formula; space group; case; functional; remark; result
cubic titanium(IV) carbide; #225; lattice parameters set to HfC values; MACE-MPA-0 (machine-learned potential); without LO-TO splitting; highest zone-center phonon frequency 157 cm-1
HgCdSSe; R3m; -; DFT-PBEsol; -; volume 27 Å³/atom
orthorhombic ordered PbZr0.5Ti0.5O3; #25; -; DFT-PBE; doubtful; mean electron effective mass 1.16 m_e
orthorhombic CuRh; #65; under 3 GPa pressure; DFT-r2SCAN; -; "density of states within about 0.2 eV of the Fermi level 1.181 states/eV per atom; mean Fermi velocity 3.693 10⁵ m/s"